{"formula": "MnMoO4", "sg": "P2/c", "case": "neutral Li interstitial, 24-atom cell, from the pure elements", "xc": "r²SCAN", "remark": "not the ground state", "formation enthalpy [eV]": -1.67}
{"formula": "SSeTe2Zn4", "sg": "P3m1", "case": "neutral S antisite on the Te site (STe) (site 2 of 2), 32-atom cell, from the pure elements", "xc": "LAK", "remark": "doubtful: it includes the strain energy of another functional's geometry", "formation enthalpy [eV]": -1.02}
{"formula": "B1 MgO", "case": "neutral interstitial Li atom (Li_i), 54-atom cell, O-rich", "xc": "r²SCAN+rVV10", "formation enthalpy [eV]": 5.93}
{"formula": "ordered In0.25Al0.75As", "sg": "Amm2", "case": "neutral vacancy on the As sublattice (VAs) (next to 4 Al), 32-atom cell, from the pure elements", "xc": "GGA-PBE", "formation enthalpy [eV]": 4.28}
{"formula": "CdTe", "sg": "P3m1", "case": "neutral vacancy on the Cd sublattice (VCd), 36-atom cell, Cd-rich", "xc": "PET-OMat-S (machine-learned potential)", "formation enthalpy [eV]": 2.09}
{"formula": "CuPt-type GaAs0.5Sb0.5", "case": "neutral vacancy on the As sublattice (VAs), 28-atom cell, from the pure elements", "xc": "GGA-PBE", "remark": "doubtful: it includes the strain energy of another functional's geometry", "formation enthalpy [eV]": 2.04}
{"formula": "NbS6W2", "case": "neutral vacancy on the S sublattice (VS) (next to 1 Nb and 2 W) in a sheet, 27-atom cell, from the pure elements", "xc": "r²SCAN", "formation enthalpy [eV]": 3.17}
{"formula": "AsGa", "sg": "I-4m2", "case": "neutral interstitial F atom (F_i), under +1% of biaxial strain in the (001) plane, 32-atom cell, As-rich", "xc": "PET-MAD-S 1.6 (machine-learned potential)", "formation enthalpy [eV]": -1.36}
{"formula": "HfSSe", "case": "neutral vacancy on the Se sublattice (VSe) in a sheet, 36-atom cell, from the pure elements", "xc": "GGA-PBE", "formation enthalpy [eV]": 2.92}
{"formula": "GeBi2Te4", "sg": "R-3m", "case": "neutral Bi vacancy, 28-atom cell, from the pure elements", "xc": "PET-MAD-S 1.6 (machine-learned potential)", "remark": "doubtful: it includes the strain energy of another functional's geometry", "formation enthalpy [eV]": 1.77}
{"formula": "Ag2Mg", "sg": "Cmcm", "case": "neutral vacancy on the Ag sublattice (VAg), 36-atom cell, Mg-rich", "xc": "GGA-PBEsol", "formation enthalpy [eV]": 0.68}
{"formula": "O4OsPt", "sg": "Cmmm", "case": "neutral vacancy on the Pt sublattice (VPt), 24-atom cell, from the pure elements", "xc": "GGA-PBE", "formation enthalpy [eV]": 0.70}
{"formula": "MgTe3Zn2", "sg": "P-4m2", "case": "neutral vacancy on the Te sublattice (VTe) (site 1 of 4), 24-atom cell, from the pure elements", "xc": "DFT-LDA", "remark": "doubtful: it includes the strain energy of another functional's geometry", "formation enthalpy [eV]": 3.41}
{"formula": "Al3InP2Sb2", "sg": "P1", "case": "neutral In antisite on the Al site (InAl) (site 1 of 3), 32-atom cell, from the pure elements", "xc": "GGA-PBE", "formation enthalpy [eV]": 0.54}
{"formula": "TiWAl6", "sg": "C2/m", "case": "neutral Al vacancy (next to 8 Al, 2 Ti and 2 W), 24-atom cell, from the pure elements", "xc": "GGA-PBE", "formation enthalpy [eV]": 1.61}
{"formula": "NaS2Y", "sg": "R-3m", "case": "neutral vacancy on the Na sublattice (VNa), 28-atom cell, from the pure elements", "xc": "SevenNet-l3i5 (machine-learned potential)", "formation enthalpy [eV]": 2.50}
{"formula": "As2Ga3P", "sg": "Imm2", "case": "neutral As antisite on the Ga site (AsGa) (next to 2 As and 2 P), 30-atom cell, from the pure elements", "xc": "PET-OMat-S (machine-learned potential)", "formation enthalpy [eV]": 2.01}
{"formula": "NaLiNb2O6", "sg": "R3", "case": "neutral Nb vacancy (site 1 of 2), 40-atom cell, from the pure elements", "xc": "DFT-LDA", "formation enthalpy [eV]": 17.35}
{"formula": "C14 Al2Hf", "case": "neutral Hf antisite on the Al site (HfAl) (site 1 of 2), 36-atom cell, Al-rich", "xc": "MACE-MPA-0 (machine-learned potential)", "formation enthalpy [eV]": 2.22}
{"formula": "dhcp Al", "sg": "P63/mmc", "case": "neutral lattice vacancy (VAl) (site 2 of 2), 48-atom cell, from the pure elements", "xc": "MACE-MPA-0 (machine-learned potential)", "formation enthalpy [eV]": 0.66}
{"formula": "C6Hf5Nb", "sg": "P-3m1", "case": "neutral vacancy on the C sublattice (VC) (site 1 of 3), 48-atom cell, from the pure elements", "xc": "GGA-PBEsol", "formation enthalpy [eV]": 1.52}
{"formula": "ordered W0.5Mo0.5Si2", "sg": "Cmmm", "case": "neutral Si antisite on the Mo site (SiMo), 36-atom cell, from the pure elements", "xc": "revPBE", "remark": "doubtful: it includes the strain energy of another functional's geometry", "formation enthalpy [eV]": 5.18}
{"formula": "NbS4Se4W3", "sg": "P3m1", "case": "neutral vacancy on the Se sublattice (VSe) (site 3 of 4), 36-atom cell, from the pure elements", "xc": "PBE+D3(BJ)", "formation enthalpy [eV]": 3.17}
{"formula": "CdTe3Zn2", "sg": "Cm", "case": "neutral vacancy on the Cd sublattice (VCd) (site 2 of 2), 36-atom cell, from the pure elements", "xc": "RPBE", "remark": "doubtful: it includes the strain energy of another functional's geometry", "formation enthalpy [eV]": 2.00}